Calculated properties

rev-vdW-DF2 predicts that C2 on Rh(111) has a nearest surface Rh distance from adsorbate C of 1.98 Å and a C–C bond distance in the adsorbate of 1.39 Å.